Computed values

| formula | case | theory | remark | C_Q(¹⁷O) [MHz] | η (EFG) |
|---|---|---|---|---|---|
| underdense amorphous InGaZnO₄ of density 5.24 g/cm³ | O atom (bonded to 1 In and 2 Zn; 3.86 Å from the defect) at an O vacancy holding one H (charge +1; as H on metal; the missing O was bonded to 1 In, 1 Ga and 1 Zn; nearest metals In at 2.1 Å, Zn at 2.4 Å, Ga at 3.3 Å, In at 3.5 Å and Zn at 3.7 Å) | r²SCAN | such values missed their lab check; a learned potential made the glass; includes a lasting rearrangement of the glass | 2.57 | 0.59 |